Computed values

At the DFT-PBEsol level, ZrTi2Ga4 (I4/mmm) (r2SCAN structure) shows a ρ₀λ product along a (constant mean free path approximation) of 17.7 ×10⁻¹⁶ Ω m², a ρ₀λ product along c (constant mean free path approximation) of 8.77 ×10⁻¹⁶ Ω m² and a ratio λ/⟨σ⟩ of mean free path to direction-averaged conductivity (constant λ) of 13.2 ×10⁻¹⁶ Ω m².
At the DFT-PBEsol level, C15 Ni2La (r2SCAN-relaxed structure) shows a resistivity–mean free path product, constant-λ approximation of 15.9 ×10⁻¹⁶ Ω m².
At the DFT-HSE06 level, A15 GaNb3 (r2SCAN-relaxed structure) (remark: the lattice has imaginary phonons at 295 K in one or more functionals) shows a resistivity–mean free path product, constant-λ approximation of 7.77 ×10⁻¹⁶ Ω m².
According to TASK, ε-InNi (No. 191) (remark: not checked against measurements) has a ρ₀λ product along a (constant mean free path approximation) of 31.4 ×10⁻¹⁶ Ω m², a ρ₀λ product along c (constant mean free path approximation) of 6.09 ×10⁻¹⁶ Ω m² and a direction-averaged ρ₀λ product (constant mean free path approximation) of 13.2 ×10⁻¹⁶ Ω m².